Computed values

Crystal & Symmetry & Theory & Result \\
\hline
Ca2P2Se6 & P21/c & r2SCAN meta-GGA & shear modulus 18 GPa; Young's modulus 45 GPa \\
LiCa7V8O16 & C2/m & HSE06 hybrid DFT & calculated band gap 1.67 eV \\
Pb16Zn4Ti3SnNb8O48 & Cm & r2SCAN meta-GGA & density 8.15 g/cm³; energy above competing phases 35 meV/atom; cohesive energy 5.33 eV/atom \\
Cu2Ti3 & P4/nmm & r2SCAN meta-GGA & mean surface energy of the equilibrium shape 2.075 J/m²; share of the equilibrium shape on its main form of face 40 %; flatness of the equilibrium shape 1.1; elongation of the equilibrium shape 1; sphericity of the equilibrium shape 0.95; formation energy of a 5 nm particle 0.128 eV per atom \\